Sr2AgZnF8 (space group P-1) by r2SCAN => site moments (Ag) 0.58 μB
KNi2(SeO4)2(OH)·H2O (space group Cm) by r2SCAN+U => net moment 0.00 μB/atom